We ran r2SCAN+rVV10 on the band of the rock of CH2 bonded to C and Zn (one mode per cell) at the reacting site after the step ZnEt2 → ZnEt* + Et* on bare Mo(110) (1.1 nm² cell) (remark: not checked against measurements; the product may have lower forms) and found that its integrated IR absorption intensity per cell, polarised along the surface normal is 1.6 km/mol.

When the band of the C-H stretch of CH bonded to two C and Hf (10 modes per cell) at the reacting site before the step O-Hf(C5H5)2Cl* + H2O → O-Hf(C5H5)2(OH)* + HCl (earlier: HfCp2Cl2 binds at O-H and loses Cl as HCl) on α-cristobalite SiO2(101) with 4.9 single silanols per nm² (1.6 nm² cell) is calculated with r2SCAN+rVV10 (remark: not checked against measurements), the integrated IR absorption intensity per cell, polarised along the surface normal is 15 km/mol.

When the band of the Ga-O stretch of OH bonded to Ga (the higher in wavenumber of 2 such; one mode per cell) at the reacting site before the step O-H* + SiMe3(NMe2) → O-SiMe3* + HNMe2 on amorphous InGaZnO4 with 6.9 OH per nm² (1.2 nm² cell) is calculated with DFT-PBEsol (remark: not checked against measurements; one small patch, and a learned potential made the glass), the integrated IR absorption intensity per cell, polarised along the surface normal is 21 km/mol.

When the band of the Sn-B stretch of BH2 bonded to Si and Sn (one mode per cell) at the reacting site after the step BH3(g) → BH2* + H* (at the two atoms of one dimer (bare Si and bare Sn)) on (2×1) reconstruction of clean Si(001) (2.4 nm² cell) is calculated with DFT-PBEsol (remark: not checked against measurements; the product may have lower forms; rough, from few k-points), the in-plane IR intensity per cell (x + y) is 10 km/mol.

We ran rev-vdW-DF2 on the band of the twist of NH2 bonded to Hf and N (mixed with the rock of NH2 bonded to Hf and N; bend of NH bonded to Hf and N; one mode per cell) at the reacting site after the step N-HfCl3* + N2H4 → N-HfCl2(NHNH2)* + HCl (earlier: HfCl4 binds at N-H and loses Cl as HCl) on NH2/NH-terminated β-Si3N4(0001) (6.0 NH2 nm⁻², 6.0 NH nm⁻²) (1.5 nm² cell) (remark: not checked against measurements; the product may have lower forms) and found that its integrated IR absorption intensity per cell, polarised along the surface normal is 1.8 km/mol.

When the band of the O-H stretch of weakly hydrogen-bonded OH bonded to two Al (one mode per cell) at the reacting site after the step O-MoCl4* + H2O → O-MoCl3(OH)* + HCl (earlier: MoCl5 binds at O-H and loses Cl as HCl) on hydroxylated α-Al2O3(0001), with 15.3 bridging OH per nm² (1.4 nm² cell) is calculated with r2SCAN+rVV10 (remark: not checked against measurements; the product may have lower forms), the integrated IR absorption intensity per cell, polarised along the surface normal is 64 km/mol.

When the band of the bend of OH bonded to two Hf (the 2nd highest in wavenumber of 5 such; 4 modes per cell) at the reacting site before the step O-H* + HfCl4 → O-HfCl3* + HCl on HfO2(001) (monoclinic, hydroxylated, 7.6 bridging OH/nm²) (1.1 nm² cell) is calculated with DFT-PBEsol (remark: not checked against measurements; rough, from few k-points), the in-plane IR intensity per cell (x + y) is 1400 km/mol.

When the band of the symmetric Ru-C stretch of CH3 bonded to three Ru (one mode per cell) at the reacting site before the step Me* + H* → CH4 (earlier: CH4 dissociates at a bond to H) on bare ruthenium (0001) substrate (1.0 nm² cell) is calculated with DFT-PBEsol (remark: not checked against measurements), the integrated IR absorption intensity per cell, polarised along the surface normal is 0.0 km/mol.